We ran LC-ωPBE on a Si dangling bond back-bonded to three Si atoms near the HfO<sub>2</sub>/Si(001) interface (0.6 Å into the Si from interface 1, the upper (001) face of Si against HfO2, total charge 0, reaction: among the atoms of Si• + HF, a step that breaks Si-Si, Hf-F and O-H and forms Si-F, Si-H and O-Hf) (remark: one path at one site in one model; an end point may not be fully relaxed; the path dips below its end; not checked against measurements) and found that its E<sub>FS</sub> relative to neutral DB + HF(g) is -0.93 eV.

When an AsGaIn≡As• centre near the interface of Al<sub>2</sub>O<sub>3</sub> on As-terminated In<sub>0.5</sub>Ga<sub>0.5</sub>As(001) (1.4 Å into the In0.5Ga0.5As from interface 2, the lower As-terminated (001) face of In0.5Ga0.5As against Al2O3, total charge 0, reaction: among the atoms of As• + HF, a step that breaks As-H and forms As-H) is calculated with HISS (remark: one path at one site in one model; the dangling bond's spin starts on another atom; the products have a lower arrangement; not checked against measurements), the E<sub>FS</sub> relative to neutral DB + HF(g) is -1.52 eV.

We ran RPBE on a Ge dangling bond back-bonded to three Ge atoms near the GeO<sub>2</sub>/Ge(001) interface (0.9 Å into the Ge from interface 1, total charge 0, reaction: Ge• + HF → Ge-F + H) (remark: one path at one site in one model; may include a change elsewhere in the stack; the end is hardly a minimum; not checked against measurements) and found that its E<sub>FS</sub> relative to neutral DB + HF(g) is 2.24 eV.

When a Ge dangling bond (backed by two Si and one Ge) near the interface of SiO2 on relaxed Si0.5Ge0.5(001) (0.9 Å into the Si0.5Ge0.5 from interface 1, total charge 0, reaction: Ge• + HF → Ge-F + H) is calculated with HISS (remark: one path at one site in one model; the released atom ends up bonded, not free; the products have a lower arrangement; not checked against measurements), the E<sub>FS</sub> relative to neutral DB + HF(g) is 0.35 eV.